First-principles data

Compound & Symmetry & Case & Theory & Remark & Result \\
\hline
V$_3$Si (trivanadium silicide) & Pm$\bar{3}$n & anti-site disordering, long-range order parameter S = 0.75, with 1 fully ordered and 0 fully disordered, static lattice, directionally averaged & PBEsol + Kubo-Greenwood & not checked against measurements & residual resistivity ρ$_0$ 107 μΩ·cm \\
gas-phase reaction Sr(iPrCp)2 → Sr(iPrCp) + iPrCp & - & - & PBE0-D3(BJ) & - & shortest Sr-C distance to the leaving ligand in the reactant 2.768 Å; maximum Sr–C bond distance to the dissociating ligand in the undissociated reactant 2.788 Å; overall Wiberg-Mayer bond order between the leaving ligand and the rest of the complex 0.33; Bader charge of the leaving ligand in the reactant -0.76 e; electronic dissociation energy to unrelaxed fragments 391 kJ/mol \\
the gas-phase dissociative electron attachment e⁻ + SiH2(SH) → SiH(SH)⁻ + H & - & - & ωB97M-V//ωB97X-D3(BJ) & not checked against measurements & E$_{th}$ (thermochemical, 0 K) 1.45 eV \\
monoclinic hafnium dioxide & P2$_1$/c & interstitial Co (Co$_{\mathrm{i}}$), net magnetization 2 μB (q = +1), 1 μB (q = 0), metastable geometry for q = 0 & r2SCAN & the host also self-traps holes; such barriers missed their lab check, and real ones can be far lower & Marcus hole-capture barrier, q = 0 1.81 eV \\
oxidative addition RhH(CO)$_3$(g) + H$_2$O(g) → RhH$_2$(OH)(CO)$_3$(g) & - & - & ωB97M-V//ωB97X-D3(BJ) & this method missed its lab check on transition metals' reaction enthalpies; a species has a lower, rearranged form & H(products) − H(reactants) at 298 K 76.6 kJ/mol; free enthalpy of reaction Δ$_r$G at 100 °C and 1 bar 131.5 kJ/mol; free enthalpy of reaction Δ$_r$G at 200 °C and 1 bar 146.3 kJ/mol; free enthalpy of reaction Δ$_r$G at 300 °C and 1 bar 161.0 kJ/mol; free enthalpy of reaction Δ$_r$G at 400 °C and 1 bar 175.4 kJ/mol \\
elementary step CHCHO* + * → HCO* + CH* on Co(0001) & - & - & rev-vdW-DF2 & - & r‡(C–C), breaking bond 1.85 Å; abs(ν$_{imag}$) at the TS, rigid slab 459 cm-1; net Bader charge of the adsorbate at the transition state -0.95 e; ZPE correction to E$_a$,fwd -0.07 eV \\
ferroelectric LiTaO3 & R3c & interstitial As & DD-RSH-CAM & a lower state may be missing; this method missed its lab check & ε(1−/3−) − E$_v$ 5.45 eV; E$_c$ − ε(1−/3−) 1.17 eV \\
hydroxylated α-cristobalite SiO$_2$(101) (single silanols, 4.9 OH/nm²) & - & band of the O-H stretch of OH bonded to Si (the lower in wavenumber of 2 such; one mode per cell) at the reacting site before the step O-SiH2I* + H2O → O-SiH2(OH)* + HI (earlier: SiH2I2 binds at O-H and loses I as HI), cell area 1.6 nm² & r²SCAN+rVV10 & such values missed their lab check in r2SCAN+rVV10 & harmonic frequency ω 3694 cm-1; 0→1 transition wavenumber (Morse oscillator estimate) 3490 cm-1; harmonic frequency of the deuterated isotopologue (D replacing H) 2691 cm-1 \\
SiCH3* dissociation to CH3* + Si* at the Si-terminated Mo3Si(110) surface & - & - & RPBE//rev-vdW-DF2 & not checked against measurements & ΔE$_r$ (each adsorbed species calculated separately) 0.26 eV \\
gaseous MoF & - & name: molybdenum monofluoride & r²SCAN-D4//ωB97X-D3(BJ) & not checked against measurements; a ground state's spin is unsure & EA (adiabatic) 0.61 eV; anion VDE 0.64 eV \\
monoclinic P21/c HfO$_2$ with uncompensated V_O on 3.12% of the O sites & - & pseudomorphic to the polar phase's (001) plane biaxially strained by -2%, adopting its own minimum-energy orientation, Hf$_{32}$O$_{62}$ cell & r2SCAN & not checked against measurements & calculated energy band gap (counting any defect levels) 1.36 eV \\
the gas-phase ligand exchange ZnCl2 + SiH2Cl2 → ZnHCl + SiHCl3 & - & - & ωB97M-V//ωB97X-D3(BJ) & not checked against measurements & H(products) − H(reactants) at 298 K 13.5 kJ/mol; free enthalpy of reaction Δ$_r$G at 100 °C and 1 bar 14.1 kJ/mol; free enthalpy of reaction Δ$_r$G at 200 °C and 1 bar 13.8 kJ/mol; free enthalpy of reaction Δ$_r$G at 300 °C and 1 bar 13.5 kJ/mol; free enthalpy of reaction Δ$_r$G at 400 °C and 1 bar 13.0 kJ/mol \\
gaseous SiHMe(OEt) & - & name: ethoxohydrido(methyl)silicon & r²SCAN-D4//ωB97X-D3(BJ) & not checked against measurements & IE_v 7.54 eV; IP_ad 6.46 eV; VEA 0.22 eV; EA (adiabatic) 0.88 eV; anion VDE 1.61 eV \\
the aqueous equilibrium [BF2(OH)2]⁻ + HF ⇌ [BF3(OH)]⁻ + H2O & - & - & ωB97M-V/SMD//B3LYP-D4 with 12 explicit outer waters plus a DLPNO-CCSD(T) correction found without them & not checked against measurements, and ωB97M-V/SMD's mean absolute error on binding constants is 1.8 log units & common logarithm of the reaction equilibrium constant at 25 °C 4.2 \\
gaseous WCl3Br2⁺ & - & singlet, cation of: dibromotrichlorotungsten & ωB97X-D3(BJ) & - & W partial atomic charge (Hirshfeld) 0.59 e; Hirshfeld q$_{min}$(Cl) 0.02 e; most positive chlorine Hirshfeld atomic charge 0.07 e; Hirshfeld net atomic charge on each bromine 0.15 e \\
Nb(CH$_3$O)$_3$ adsorbate on NbSi$_2$(10$\bar{1}$2), Si-terminated & - & - & optB88-vdW//rev-vdW-DF2 & the same calculation in rev-vdW-DF2 missed its lab check & formation energy relative to Nb(s), CH$_4$(g), H$_2$O(g) and H$_2$(g) -0.63 eV \\
SiH4 adsorbed on Ir(111), with a quarter layer of O in fcc hollows (2×2) & - & coverage 0.98 per nm², intact & r²SCAN+rVV10 & at best metastable, as a reacted form is lower in r2SCAN+rVV10 & E$_{def}$(surface) 0.00 eV; adsorbate deformation energy 0.00 eV; adsorbate-surface interaction energy E$_{int}$ at the adsorbed geometry -0.31 eV; nonlocal vdW term of the adsorption energy -0.20 eV; zero-point energy change upon adsorption (ΔZPE) 0.02 eV; maximum harmonic frequency of the adsorbate 2228 cm-1 \\
TaC (tantalum monocarbide) & Fm$\bar{3}$m & Si interstitial migration & optB86b-vdW on r²SCAN geometries & not checked against measurements & migration barrier in all three dimensions 2.91 eV; dissolution energy of Si at the rate-limiting saddle point (reference: bulk silicon) 10.26 eV \\
missing O atom with 2 H atoms added, near the boundary of amorphous Al$_2$O$_3$ on amorphous SiO$_2$ & - & 0.6 Å from interface 1 on the amorphous Al$_2$O$_3$ side & HSE06 & one site in one model; a lower structure may be missing; includes a wider rearrangement of the stack; not checked against measurements & E$_b$ relative to 2 free H atoms (positive if bound), at fixed charge q = +2 5.81 eV \\
Hf$_{0.5}$Zr$_{0.5}$O$_2$:Ca (Pca2₁, 3.12% cation-site substitution, 1.56% of O sites vacant for charge balance) & - & (001) epitaxial film, +2% biaxial strain, alloy modeled by one Zr$_{16}$Hf$_{15}$CaO$_{63}$ SQS, polarization reversal of 32 formula units along the lowest path found without constraints & r²SCAN+rVV10 & - & cell volume per cation at the saddle point 34.80 Å³; calculated energy band gap (at the transition state) 4.02 eV \\
gaseous SbCl3(PH3) & - & name: trichloro(phosphine)antimony & PBE0-D3(BJ)//ωB97X-D3(BJ) & not checked against measurements; DFT may falsely share the charge between the ion's pieces & adiabatic IP (cation fragments into a weakly bound complex) 8.85 eV \\
a-Ga-Zn-O (cation ratio Ga:Zn = 1:5) & - & O atom (bonded to 4 Zn; 3.46 Å from the defect) at an O vacancy holding two H (charge +2; as one H on metal and a hydroxyl; the missing O was bonded to 4 Zn; nearest metals Zn at 2.1 Å, Zn at 2.2 Å, Zn at 2.3 Å, Zn at 2.8 Å and Zn at 3.7 Å) & r2SCAN & such values missed their lab check; a learned potential made the glass & electric quadrupole coupling constant C_Q of the O-17 nucleus 1.81 MHz; quadrupolar asymmetry parameter η$_Q$ 0.80 \\
CF4 adsorbed on bare RuAl(110) & - & coverage 1.00 per nm², intact & r²SCAN+rVV10 & - & E$_{def}$(surface) 0.00 eV; adsorbate deformation energy 0.00 eV; adsorbate-surface interaction energy E$_{int}$ at the adsorbed geometry -0.23 eV; nonlocal vdW term of the adsorption energy -0.17 eV; zero-point energy change upon adsorption (ΔZPE) 0.01 eV; maximum harmonic frequency of the adsorbate 1244 cm-1 \\
rutile titania & - & Cr substitutional on Ti (CrTi), each chemical potential set to the energy per atom of the pure element & HSE06 & a hybrid suits this metal reservoir poorly; not checked against measurements & ΔE$_f$(q = -2) with the Fermi energy at the VBM 8.16 eV \\